Simulation summary

crystal & case & theory & Cr 3d share of the orbital emptied by vertical ionization [%] & C 2p share of the orbital emptied by vertical ionization [%] & F 2p share of the orbital emptied by vertical ionization [%] & root-mean-square radius of the orbital emptied by vertical ionization [Å] \\
\hline
gaseous CrCpF & name: (cyclopentadienyl)fluorochromium & ωB97M-V//ωB97X-D3(BJ) & 52 & 38 & 6 & 1.6 \\